First-principles data

La5YGe4 (P4/mmm) | r2SCAN | theoretical density: 6.60 g/cc | formation energy with respect to competing phases: 304 meV atom⁻¹ | atomisation energy per atom: 4.55 eV per atom | density of states at the Fermi level: 0.61 per eV per atom
tetragonal Mn6FeIr4Ga (I-4m2) | r2SCAN | theoretical density: 12.31 g/cc | formation energy with respect to competing phases: 34 meV atom⁻¹ | atomisation energy per atom: 4.99 eV per atom | density of states at the Fermi level: 0.42 per eV per atom
VZn (Cmmm) | r2SCAN | theoretical density: 7.10 g/cc | atomisation energy per atom: 3.15 eV per atom | density of states at the Fermi level: 0.442 per eV per atom
monoclinic Cr4Sb2P3 (P2_1/m) | r²SCAN+rVV10 | theoretical density: 5.84 g/cc | formation energy with respect to competing phases: 86 meV atom⁻¹ | atomisation energy per atom: 3.81 eV per atom | density of states at the Fermi level: 0.36 per eV per atom
triclinic GaReI6 (P-1) | r²SCAN+rVV10 | theoretical density: 5.17 g/cc | formation energy with respect to competing phases: 24 meV atom⁻¹ | atomisation energy per atom: 2.75 eV per atom
Cr2GeN (Cmcm) | r2SCAN | theoretical density: 6.75 g/cc | formation energy with respect to competing phases: 84 meV atom⁻¹ | atomisation energy per atom: 4.26 eV per atom | density of states at the Fermi level: 0.69 per eV per atom
Hf3V7CrAl (P3m1) | r2SCAN | theoretical density: 8.31 g/cc | formation energy with respect to competing phases: 105 meV atom⁻¹ | atomisation energy per atom: 4.90 eV per atom | density of states at the Fermi level: 0.78 per eV per atom
monoclinic Sn2MoO7 (P2_1/c) | r²SCAN+rVV10 | theoretical density: 6.05 g/cc | formation energy with respect to competing phases: 42 meV atom⁻¹ | atomisation energy per atom: 5.26 eV per atom | density of states at the Fermi level: 0.08 per eV per atom
tetragonal Li3Be2As2Cl (I4/mmm) | r2SCAN | theoretical density: 3.05 g/cc | formation energy with respect to competing phases: 20 meV atom⁻¹ | atomisation energy per atom: 3.35 eV per atom
monoclinic Sn3S5 (P2_1/m) | r²SCAN+rVV10 | theoretical density: 4.49 g/cc | formation energy with respect to competing phases: 10 meV atom⁻¹ | atomisation energy per atom: 3.73 eV per atom
MnFe2IrO6 (R32) | r²SCAN+U | theoretical density: 7.17 g/cc | formation energy with respect to competing phases: 109 meV atom⁻¹ | density of states at the Fermi level: 0.28 per eV per atom
orthorhombic Y2Ge3N4 (Imm2) | r2SCAN | theoretical density: 5.74 g/cc | formation energy with respect to competing phases: 191 meV atom⁻¹ | atomisation energy per atom: 5.08 eV per atom | density of states at the Fermi level: 0.15 per eV per atom
orthorhombic HfGeAs2 (Pmmn) | r²SCAN+rVV10 | theoretical density: 8.90 g/cc | formation energy with respect to competing phases: 104 meV atom⁻¹ | atomisation energy per atom: 4.77 eV per atom | density of states at the Fermi level: 0.38 per eV per atom
Ga2TiO2 (C2221) | r2SCAN | theoretical density: 5.05 g/cc | formation energy with respect to competing phases: 180 meV atom⁻¹ | atomisation energy per atom: 5.02 eV per atom | density of states at the Fermi level: 0.15 per eV per atom
hexagonal CuAg2P (P6_3cm) | r²SCAN+rVV10 | theoretical density: 8.23 g/cc | formation energy with respect to competing phases: 179 meV atom⁻¹ | atomisation energy per atom: 3.40 eV per atom | density of states at the Fermi level: 0.19 per eV per atom
rhombohedral Th3Ni3Bi4 (R3m) | r2SCAN | theoretical density: 10.09 g/cc | formation energy with respect to competing phases: 248 meV atom⁻¹ | atomisation energy per atom: 4.55 eV per atom | density of states at the Fermi level: 0.08 per eV per atom
cubic La2CdIn (Fm-3m) | r2SCAN | theoretical density: 6.79 g/cc | formation energy with respect to competing phases: -5 meV atom⁻¹ | atomisation energy per atom: 3.36 eV per atom | density of states at the Fermi level: 0.56 per eV per atom
triclinic Al2NbVTe6 (P1) | r²SCAN+rVV10 | theoretical density: 5.56 g/cc | formation energy with respect to competing phases: 97 meV atom⁻¹ | atomisation energy per atom: 3.89 eV per atom
monoclinic Ti5V2N8 (C2/m) | r²SCAN-L | theoretical density: 5.18 g/cc | density of states at the Fermi level: 0.28 per eV per atom
hexagonal Sc2CrMoN5 (P6_3/mmc) | r2SCAN | theoretical density: 5.28 g/cc | formation energy with respect to competing phases: 366 meV atom⁻¹ | atomisation energy per atom: 5.52 eV per atom | density of states at the Fermi level: 0.45 per eV per atom
orthorhombic Li3In2Se4F (Cmc2_1) | r2SCAN | theoretical density: 4.22 g/cc | formation energy with respect to competing phases: 30 meV atom⁻¹ | atomisation energy per atom: 3.50 eV per atom
triclinic AgCuSF6 (P1) | r²SCAN+rVV10 | theoretical density: 4.24 g/cc | formation energy with respect to competing phases: 99 meV atom⁻¹ | atomisation energy per atom: 3.30 eV per atom
monoclinic Ti5As2 (C2/m) | r²SCAN+rVV10 | theoretical density: 5.73 g/cc | formation energy with respect to competing phases: 42 meV atom⁻¹ | atomisation energy per atom: 5.19 eV per atom | density of states at the Fermi level: 0.77 per eV per atom
monoclinic WNiRu (P2_1/m) | r2SCAN | theoretical density: 14.37 g/cc | formation energy with respect to competing phases: 74 meV atom⁻¹ | atomisation energy per atom: 6.28 eV per atom | density of states at the Fermi level: 0.67 per eV per atom